Na$_3$Sn$_4$S$_8$ in P2/m / r2SCAN+rVV10 / calculated density 3.84 g cm⁻³ / energy relative to competing phases 69 meV atom⁻¹ / crystal binding energy relative to isolated atoms 3.56 eV atom⁻¹ / DOS(E$_F$) 0.18 per eV per atom
(111) cobalt digermanide surface in Cmce, no spin / DFT-PBEsol / work function 4.57 eV
Hg3CdTe4 in P-43m, temperature: 300 / hybrid DFT (HSE06) / 4-phonon scattering normalised by total scattering for heat-transporting modes at 300 K (phonon Boltzmann equation, HSE06 hybrid DFT) 37.3 % / phonon mean free path at 50% cumulative lattice thermal conductivity at 300 K (BTE, HSE06) 33.3 nm
(100) ZrMo$_7$ surface in P4/mmm / DFT-PBEsol / γ$_{surf}$ 2.86 J/m^2